First-principles data

Compound & Symmetry & observed & Method & Unit-cell edge length a [Å] & c-axis length [Å] & Theoretical density [g cm⁻³] & Average nearest-neighbor distance [Å] & Shortest In nearest-neighbor distance [Å] \\
\hline
InTe & P63/mmc & InTe (tetragonal, I4/mcm): density 6.29 g/cm³ & PBE+D3(BJ) & 4.314 & 17.58 & 5.681 & 2.825 & 2.789 \\